DFT results

r2SCAN+rVV10 run on rubidium lanthanum sulfide (Rb2La2S3) (space group R-3m) finished: modulus of rigidity (G) = 6 GPa, elastic modulus = 18 GPa
r2SCAN run on Rb2MgSnO4 (space group I-4) finished: modulus of rigidity (G) = 21 GPa, elastic modulus = 56 GPa
r2SCAN run on scandium nickel silicide (Sc3Ni8Si4) (space group Fm-3m) finished: modulus of rigidity (G) = 74 GPa, elastic modulus = 195 GPa
r2SCAN+rVV10 run on marcasite-type RuTe2 (space group Pnnm) finished: modulus of rigidity (G) = 77 GPa, elastic modulus = 191 GPa
r2SCAN run on La12OCl34 (space group Pm) finished: modulus of rigidity (G) = 16 GPa, elastic modulus = 42 GPa
r2SCAN run on zinc molybdenum oxide (ZnMoO4) (space group P2/c) finished: modulus of rigidity (G) = 38 GPa, elastic modulus = 104 GPa
r2SCAN run on titanium manganese silicide (TiMnSi) (space group Pnma) finished: modulus of rigidity (G) = 99 GPa, elastic modulus = 237 GPa
r2SCAN run on Ru3Al2 (space group I4/mmm) finished: modulus of rigidity (G) = 139 GPa, elastic modulus = 349 GPa
r2SCAN+rVV10 run on SnGeSi8 (space group I-4) finished: modulus of rigidity (G) = 61 GPa, elastic modulus = 149 GPa
r2SCAN+rVV10 run on ZnGaSbTe (space group Pmm2) finished: modulus of rigidity (G) = 29 GPa, elastic modulus = 75 GPa
r2SCAN run on hafnium tantalum gallium carbide (Hf2TaGaC2) (space group P-3m1) finished: modulus of rigidity (G) = 118 GPa, elastic modulus = 291 GPa
r2SCAN+U run on ZnFe7Si4O16 (space group Cm) finished: modulus of rigidity (G) = 48 GPa, elastic modulus = 128 GPa
r2SCAN run on ZrPt7 intermetallic (space group Fm-3m) finished: modulus of rigidity (G) = 72 GPa, elastic modulus = 197 GPa
r2SCAN+rVV10 run on TaSiAs (space group P4/nmm) finished: modulus of rigidity (G) = 112 GPa, elastic modulus = 278 GPa
r2SCAN+U+rVV10 run on CuCrO4 (space group P-1) finished: modulus of rigidity (G) = 32 GPa, elastic modulus = 84 GPa
r2SCAN run on Sc2Be17 intermetallic (space group R-3m) finished: modulus of rigidity (G) = 137 GPa, elastic modulus = 295 GPa